GGA-PBEsol run on (42-61) twin grain boundary in WC-structured WC (remark: not checked against measurements; a lower structure may exist) finished: GBE (grain boundary energy) = 4.175 J m⁻²
GGA-PBEsol run on asymmetric 50.1° grain boundary (2 -3 0)/(-2 8 -7) (Σ39) in fluorite NiSi2 (remark: not checked against measurements; a lower structure may exist; may depend on the cell's size) finished: grain boundary energy (γgb) = 1.07 J m⁻²